formula & space group & case & method & remark & result \\
\hline
tantalum heminitride (Ta₂N) & P3̄m1 & randomly distributed N vacancies, concentration 9% on the nitrogen sublattice, 3.0 per 100 sites overall & PBEsol & - & d_min(N–N) 3.01 Å; shortest N–Ta distance 2.12 Å; d_min(Ta–Ta) 2.80 Å \\
polar orthorhombic (Pca21) ZrO2 with Ca on 3.12% of the cation sites and Mo on 3.12% of the cation sites & - & stress-free, one quasi-random Zr30CaMoO64 cell & r2SCAN & not checked against measurements & ⟨ε_∞⟩ 5.10 \\
α-gallium sesquioxide & - & V_O, +2 charge state, 1 × 10²⁰ defects per cm³, excluding scattering by free carriers, isotropic average & r2SCAN + T-matrix and Boltzmann transport & this method missed its lab check on dopants that give free carriers; the defect's scattering is probably a little low; the change in the bonds probably reaches beyond the atoms calculated; a lower structure may have been missed; this charge state may not be the stable one & relative decrease in lattice thermal conductivity κ_L at 300 K 14 %; thermal resistivity increment ΔW (300 K) 10 m K/kW \\
bare Si(100), with buckled dimers (p(2×2)) & - & surface Si atom (bonded to 3 Si, and to N of the adsorbate; 0.4 Å below the adsorbate-free surface's top heavy atom; one of 3 alike) beside reacted Sn(NMe2)4 (split into C6H18N3Sn (on Si) and C2H6N (on Si)), coverage 0.85 per nm² & r2SCAN+rVV10 & other products may be lower & minimum Si–Si bond length 2.36 Å; upper end of the Si–Si bond-length range 2.39 Å; surface–adsorbate Si–N bond length 1.85 Å \\
CH₃CH₂CH₂CH adsorbed on the Si-terminated (101̄1) surface of hexagonal MoSi₂ & - & - & r2SCAN+rVV10//rev-vdW-DF2 & the same calculation in rev-vdW-DF2 missed its lab check & formation energy ΔE_f with respect to gaseous CH₄ and H₂ 2.32 eV \\
amorphous InGaZnO4 of low density (5.24 g/cm³) & - & In atom (bonded to 4 O and 1 H; to 5 O without the defect; 1.86 Å from the defect) at an O vacancy holding one H (charge +1; as H on metal; the missing O was bonded to 1 In and 2 Zn; nearest metals Zn at 1.8 Å, In at 2.2 Å, Zn at 2.9 Å, Ga at 3.1 Å and Ga at 3.2 Å) & r2SCAN & not checked against measurements; a learned potential made the glass; without the cell's charged background, about 0.2 eV higher per unit of positive charge; with the core hole its sign may differ & initial-state In 1s binding energy relative to the average for indium in the defect-free film 0.45 eV; initial-state In 1s core-level binding energy shift relative to the same atom in the defect-free structure 0.31 eV \\
(101̄4) facet of MnCl₂ & - & reaction Mn(hfac)* + Cl* → Mn vacancy + MnCl(hfac)(g) at a top Mn atom (originally bonded to 5 Cl), cell area 1.58 nm² & r2SCAN+rVV10 & not checked against measurements & desorption energy (E_des) of the etch product 2.36 eV \\
Ge (Fd-3m) with Sb on 0.463% of the Ge sites (2.0×10²⁰ cm⁻³) & - & periodic array of neutral dopants, at the undoped r2SCAN lattice, no spin-orbit coupling, conduction band edge taken at L & LAK on r2SCAN geometries & not checked against measurements & ΔE_V on doping (host-core aligned) -0.016 eV; spectral weight retained by the valence band edge 100 %; percentage contribution of antimony to the valence band maximum (VBM) 0.6 %; ΔE_C on doping (host-core aligned) -0.023 eV; spectral weight retained by the conduction band edge 100 %; Sb-projected weight of the conduction-band edge 1.1 % \\
densified amorphous SiO2 & - & one He atom, at one cell's bottleneck, in a ring of 8 Si and 8 O atoms, centred 1.96 Å from the nearest atom of the undisturbed glass, closest contact He to O 2.23 Å, at the transition state & r2SCAN+rVV10 & the glass is a bond-switching model & highest harmonic normal-mode frequency of the gas species with the glass network fixed 510 cm^-1; 2nd highest harmonic frequency of the guest (host atoms fixed) 260 cm^-1 \\
pseudomorphic V on TiN(111), with a full layer of O in the places of the next N & - & - & rev-vdW-DF2 & the same calculation in r2SCAN+rVV10 missed its lab check on wetting; a layer relaxed to another structure in this method; an idealized termination & layer 2 addition energy per atom, relative to the equilibrium bulk metal -0.22 eV; layer 3 addition energy per atom, relative to the equilibrium bulk metal 0.26 eV \\
Ru(0001), with a full layer of H in fcc hollows & - & Br atom (bonded to 3 Ru of the surface) of adsorbed atomic Br, coverage 0.99 per nm² & PBEsol ΔSCF on r2SCAN+rVV10 geometries & not checked against measurements; a bond of the surface opens & Br 3d5/2 core-level shift (CLS) from Br bound to H in gas-phase HBr after conversion to the vacuum scale by adding the adsorbate-free surface's work function -3.24 eV \\
gaseous ZnMe(SH) & - & name: methyl(sulfanyl)zinc & ωB97M-V without VV10//ωB97X-D3(BJ) & not checked against measurements & static isotropic electronic polarizability α_iso 9.22 Å3 \\
HF adsorbed at the (011) face of PtSi with Si termination (axis convention b < a < c) & - & - & r2SCAN+rVV10//rev-vdW-DF2 & the same calculation in rev-vdW-DF2 missed its lab check & adsorption energy, with more negative values meaning stronger binding -0.26 eV \\
trinickel silicide (Ni₃Si) & Pm3̄m & carbon trapped by the nickel vacancy, C at a site neighboring 5 Ni & PBEsol on rescaled r2SCAN geometries & not checked against measurements & interstitial C–vacancy binding energy without zero-point correction (positive = attractive) 0.47 eV; trapping energy of interstitial carbon at the vacancy (positive if trapping is favourable, including r2SCAN zero-point energy) 0.49 eV \\
amorphous Ga-Zn oxide (Ga:Zn = 1:1) & - & O atom (bonded to 2 Ga and 1 Zn; 3.00 Å from the defect) at an O vacancy (charge 0; the missing O was bonded to 3 Ga; nearest metals Ga at 1.5 Å, Ga at 1.7 Å, Ga at 2.7 Å, Zn at 3.1 Å and Zn at 3.2 Å) & r2SCAN & not checked against measurements; a learned potential made the glass; with the core hole its sign may differ & initial-state O 1s binding energy relative to the average for oxygen in the defect-free film 0.15 eV; initial-state O 1s core-level binding energy shift relative to the same atom in the defect-free structure -0.26 eV \\
monoclinic hafnium(IV) oxide & - & complex of an Al atom occupying a Hf lattice site and a H interstitial, minimum-energy configuration at every charge state & HSE06 & not checked against measurements & ΔE_f (q = 0) at a hydrostatic volume change ΔV/V_0 = -1.5% -40 meV; ΔE_f (q = 0) at a hydrostatic volume change ΔV/V_0 = +1.5% 39 meV; formation enthalpy change of the defect in charge state 0 with -2% equibiaxial strain in the (001) plane -357 meV; formation enthalpy change of the defect in charge state 0 with +2% equibiaxial strain in the (001) plane 179 meV; change in defect formation energy at -1% strain under uniaxial stress along [100], charge state 0 -7 meV; change in defect formation energy at +1% strain under uniaxial stress along [100], charge state 0 9 meV \\